{"compound": "hafnon (HfSiO4)", "system": "(Ti_Hf + P_Si) complex, charge -1, spin 1, about Cs symmetry, nucleus: O with 1 Si at 1.60 Å, 1 Hf at 2.12 Å and 1 Ti at 2.13 Å, 2.13 Å from the atom with the most spin", "method": "DFT-HSE06", "smallest-magnitude principal value of the ¹⁷O hyperfine tensor [MHz]": 5.11, "intermediate-magnitude principal value of the ¹⁷O hyperfine tensor [MHz]": 5.57, "largest-magnitude principal value of the ¹⁷O hyperfine tensor [MHz]": 5.66, "core-polarization contribution to the ¹⁷O isotropic hyperfine coupling constant [MHz]": 0.15}
{"compound": "6-layer stack of BN in Ab Bc Ca Bc Ab Bc stacking", "system": "stacking notation starts at the bottom, capitals mark anions", "method": "HSE06-D3(BJ) on r2SCAN+rVV10 geometries", "remark": "not checked against measurements", "electrostatic potential jump from the vacuum below to the vacuum above [mV]": 108.0, "vertical electric polarisation P_2D (upwards taken as positive) [pC/m]": 0.956}
{"compound": "In-Ga-Zn oxide (amorphous, 10:1:1 metal atomic ratio)", "system": "O atom (bonded to 1 In, 1 Ga and 1 Zn; 1.82 Å from the defect) at an O vacancy (charge +2; the missing O was bonded to 3 In and 1 Ga; nearest metals Ga at 2.0 Å, In at 2.3 Å, In at 2.4 Å, In at 2.9 Å and In at 3.5 Å)", "method": "HSE06 on r2SCAN geometries", "remark": "such values missed their lab check; a learned potential made the glass; includes a lasting rearrangement of the glass", "oxygen-17 quadrupolar coupling C_Q [MHz]": 4.35}
{"compound": "chlorine-doped Ga2O3 in the α (R-3c) phase (Cl on 4.17% of O sites, 2.6×10²¹ Cl atoms per cm³)", "system": "periodic charge-neutral doping, pristine r2SCAN lattice constants, SOC not included", "method": "LAK on r2SCAN geometries", "remark": "the same calculation in HSE06 missed its lab check", "Fermi level position with respect to the valence band edge (EF − Ev) [eV]": 5.639, "optical effective mass of the conduction electrons [mₑ]": 0.552, "ħω_p [eV]": 2.54}
{"compound": "wurtzite ZnO", "space_group": "P63mc", "system": "Na_i, q = +1", "method": "PBEsol (partly with r2SCAN force constants) + T-matrix", "remark": "not checked against measurements; the defect's scattering is probably a little low; a charged defect's resonance can depend on the cell's size", "lowest-lying phonon scattering resonance frequency, phase-shift derived, sharp or broad [THz]": 2.5}
{"compound": "hydroxylated anatase TiO2(001), with 4.7 terminal OH per nm²", "system": "Si atom (bonded to 2 N and 2 C) of intact adsorbed SiMe2(NMe2)2, coverage 0.78 per nm²", "method": "r2SCAN ΔSCF on r2SCAN+rVV10 geometries", "remark": "its lab check passed, but had no case like this; the real surface's full reconstruction is left out; at best metastable, as a reacted form is lower", "Si 2p3/2 BE (vs. E_vac of the adsorbate-free surface, one-point calibration to experiment) [eV]": 106.13}
{"compound": "hexagonal MoSe2 (2H, P63/mmc) with 6.25% S occupancy of the Se site (2.0×10²¹ S atoms/cm³)", "system": "layered crystal in bulk form, neutral dopant superlattice, r2SCAN+rVV10 cell parameters of the undoped host, SOC excluded", "method": "LAK on r2SCAN+rVV10 geometries", "remark": "not checked against measurements", "ratio of free-carrier concentration in the host bands to dopant concentration": 0.00}
{"compound": "HfO2(001) (monoclinic, hydroxylated, bridging OH at 7.6 nm⁻²)", "system": "C atom (bonded to 2 C and N) of intact adsorbed aniline, adsorbate coverage of 0.95 per nm²", "method": "r2SCAN+rVV10", "length of the C–C bond [Å]": 1.39, "bond distance R(C–N) [Å]": 1.42, "Δz above the uppermost heavy atom of the adsorbate-free surface [Å]": 2.1}